First-principles data

formula	space group	case	theory	remark	result
quartz (silicon(IV) oxide)	#154	pair made of a Hf-for-Si substitution and a Hf-for-Si substitution, charge +1, spin 1/2, about C1 symmetry, nucleus: Hf with 6 O at 1.90 to 2.84 Å, part of the defect, 2.14 Å from the atom with the most spin	PBEsol on HSE06 geometries	-	Voronoi spin population of the atom -0.016 electrons
non-crystalline In–Ga–Zn oxide with [In]:[Ga]:[Zn] = 1:3:6	-	Zn atom (bonded to 4 O; 2.42 Å from the defect) at interstitial H (charge -1; as a hydroxyl; nearest metals Zn at 2.4 Å, Ga at 2.4 Å, Ga at 2.6 Å, Ga at 2.8 Å and Zn at 3.1 Å)	LAK on r²SCAN geometries	such values missed their lab check; a learned potential made the glass; metals trap two of the electrons, and in HSE06 such forms are almost never as stable as charge +1; the sign means little, as η is near 1	C_Q (e²qQ/h) of ⁶⁷Zn 19.4 MHz
bulk InP (F-43m) in which 3.12% of the phosphorus sites are occupied by chlorine (impurity density 6.1×10²⁰ cm⁻³)	-	periodic array of neutral dopants, at the undoped r2SCAN+rVV10 lattice, site symmetry m, no spin-orbit coupling	r2SCAN meta-GGA	not checked against measurements; the host is distorted throughout the cell	M_rms·V_cell for dopant scattering of electrons (q = 0.93 Å⁻¹, states 0.90 eV from Ec) 84 eV Å³
gaseous GeCl3(hfac)⁺	-	doublet, cation of: trichloro(hexafluoroacetylacetonato)germane	ωB97X-D3(BJ)	-	smallest angle subtended at germanium by its chlorine and oxygen neighbours 71 deg; largest Cl–Ge–O bond angle 164 deg; bond angle ∠(O–Ge–O) 67 deg
cubic titanium(III) nitride (TiN)	#225	tungsten atoms randomly occupying titanium lattice sites, 24% of Ti sites, equivalent to 12.0 per 100 total lattice sites	DFT (PBEsol)	-	d_min(W–W) 2.62 angstrom; shortest W–Ti distance 2.66 angstrom; shortest W–N distance 2.06 angstrom; d_min(Ti–Ti) 2.84 angstrom; shortest Ti–N distance 1.98 angstrom; d_min(N–N) 2.77 angstrom
Ni2Si	Pnma	Ga migration by the interstitial mechanism, axes b < a < c	optB86b-vdW on r²SCAN geometries	not checked against measurements; a lower path may be missing	activation energy for migration in the [010] direction 1.12 eV; 3D migration barrier 1.28 eV; transition-state solution energy of Ga, highest saddle, vs. elemental bulk Ga 4.63 eV; activation energy for migration as a true interstitial, with no stop on a host atom's site 0.54 eV
2×1-reconstructed (100) face of germanium with one hydrogen atom chemisorbed on every dimer atom	-	band of the rock of CH3 bonded to C (mixed with the skeletal bend at N bonded to two C and Hf; skeletal bend at Hf bonded to Ge and three N; the 3rd highest in wavenumber of 3 such; 2 modes per cell) at the reacting site after the step Ge-H* + Hf(NEtMe)4 → Ge-Hf(NEtMe)3* + HNEtMe, A_cell = 1.3 nm²	r²SCAN+rVV10	the product may have lower forms	weight of the assigned motion in the band 38 %
first intermediate in the aqueous cleavage of the Si-Si bond of Si(OH)F-Si on an edge of a ten-atom cage cut from silicon and capped with H, as on a (100) face (a cluster model of silicon) by HF2⁻ with NH4⁺	-	3 further explicit waters, etchant at 1 mol/L, its parts already together, associative path; at this point: adduct	ωB97M-V/SMD//B3LYP-D4	-	bond order (Wiberg) of the Si–Si linkage to the departing fragment 0.89; partial charge on the central Si from IAO population analysis 1.22 e; IAO partial charge of the leaving silicon atom -0.03 e